Simulation summary

Si(110), with one H on each top Si atom versus amorphous SiO2 with 4.1 OH per nm², initial uptake of PH3 with no inhibitor, precursor pressure at the surface 10 Pa | transition-state theory on ωB97M-V//r2SCAN+rVV10 (no better than guessing on published processes) (remark: r2SCAN+rVV10 missed its lab check on sticking probabilities; first steps on ideal surfaces, not a film's selectivity; one patch of a glass that a learned potential made; the limits are for a further step that takes 1 s or no time; the slab has a lower form; this approach missed its lab check on selectivity) | lower limit of log10 of the uptake rate on H-terminated Si(110) over that on SiO2 (400 °C) 1.3 | lower limit of log10 of the uptake rate on H-terminated Si(110) over that on SiO2 (500 °C) -0.3 | lower limit of log10 of the uptake rate on H-terminated Si(110) over that on SiO2 (600 °C) -1.0 | upper limit of log10 of the uptake rate on H-terminated Si(110) over that on SiO2 (400 °C) 4.3 | upper limit of log10 of the uptake rate on H-terminated Si(110) over that on SiO2 (500 °C) 5.6 | upper limit of log10 of the uptake rate on H-terminated Si(110) over that on SiO2 (600 °C) 5.4